Computed values

Within r²SCAN, a neutral Br interstitial in LiBrF4 (I-4) (48-atom cell) is found to have a calculated E_LUMO − E_HOMO of 0.000 eV.

Pb substituting for As in Sb2AsS2 (C2/m) (1 in 6) was studied in HSE06+D3(BJ), where its calculated widest DOS gap near the Fermi level EF equals 0.365 eV and its calculated E_LUMO − E_HOMO equals 0.000 eV.